DFT results

r2SCAN gives Si segregated at the Σ5 (310)[001] symmetric tilt grain boundary in bcc Mo (one solute atom per 0.78 nm²) (remark: this method missed its lab check) a segregation energy from a substitutional site in bulk Mo (negative if bound) (most stable site) of -0.58 eV.